DFT results

| Formula | Space group | Theory | Result |
|---|---|---|---|
| Cs3Er3US8 | R-3m, rhombohedral | r2SCAN+rVV10 | nearest neighbours (Er–S) 2.72 Å; nearest neighbours (U–S) 2.72 Å; nearest neighbours (Cs–S) 3.47 Å |
| La4BiNTe | Cmcm, orthorhombic | r2SCAN+rVV10 | nearest neighbours (La–N) 2.24 Å; nearest neighbours (La–Te) 3.32 Å; nearest neighbours (La–Bi) 3.40 Å |
| Na2ReO3 | P63/mcm | r2SCAN | nearest neighbours (Re–O) 1.81 Å; nearest neighbours (Na–O) 2.41 Å |
| Sr2BiSnO6 | P21/c, monoclinic | r2SCAN | nearest neighbours (Sn–O) 2.07 Å; nearest neighbours (Bi–O) 2.21 Å; nearest neighbours (Sr–O) 2.52 Å |
| Y6Sb3AsS2 | C2/m | r2SCAN+rVV10 | nearest neighbours (Y–As) 2.88 Å; nearest neighbours (Y–S) 2.88 Å; nearest neighbours (Y–Sb) 3.02 Å |
| Rb2PtTeSe | Imm2 | r2SCAN+rVV10 | nearest neighbours (Pt–Se) 2.52 Å; nearest neighbours (Pt–Te) 2.62 Å; nearest neighbours (Rb–Te) 3.50 Å |
| SrLa3Se4 | Cmmm | r2SCAN+rVV10 | nearest neighbours (La–Se) 3.05 Å; nearest neighbours (Sr–Se) 3.05 Å |
| YMn6As4 | P-6m2, hexagonal | r2SCAN | nearest neighbours (Mn–As) 2.49 Å; nearest neighbours (Y–As) 2.98 Å |
| SmCuGa3 | I4mm, tetragonal | r2SCAN | nearest neighbours (Cu–Ga) 2.35 Å; nearest neighbours (Sm–Ga) 3.09 Å |
| ZrNb5Mo6 | Immm | r2SCAN | nearest neighbours (Nb–Mo) 2.76 Å; nearest neighbours (Zr–Mo) 2.82 Å |
| WCrSi2 | P4mm, tetragonal | r2SCAN | nearest neighbours (Cr–Si) 2.46 Å; nearest neighbours (W–Si) 2.55 Å |
| Ba6CuAg2 | P21/c, monoclinic | r2SCAN | nearest neighbours (Ba–Cu) 3.11 Å; nearest neighbours (Ba–Ag) 3.43 Å |